formula; system; functional; remark; core-level Ge 3d5/2 binding energy (from the vacuum level of the adsorbate-free surface, calibrated to one measured line) [eV]; core-level Ge 3d5/2 binding-energy shift (relative to the substrate's own line) [eV]
adsorbate-free Ge(100) with buckled Ge-Ge dimers in a p(2×2) arrangement; "surface Ge atom (bonded to 3 Ge, and to Cl of the adsorbate; 0.5 Å below the adsorbate-free surface's top heavy atom) beside reacted SiCl4 (split into Cl3Si (on Ge) and Cl (on Ge)), coverage 0.78 × 10¹⁴ cm⁻²"; PBEsol ΔSCF on r²SCAN+rVV10 geometries; "its lab check passed, but had no case like this; a 3p hole stands in for the 3d one; other products may be lower"; 34.26; 0.44